Computed values

L10 MnIr, pH: 0 by RPBE => electrode potential for OH adsorption calculated with RPBE -0.15 V, RPBE electrosorption valence of OH -1.2